| crystal | symmetry | theory | remark | energy of mixing from InSe2 and AlSe2 in the C2/m structure [meV/atom] |
|---|---|---|---|---|
| AlInSe4 | C2/m | rVV10 | doubtful: the cell and its end members may not have kept one structure | 20.99 |
| Al3InSe8 | Cm | rVV10 | doubtful: the cell and its end members may not have kept one structure | 18.54 |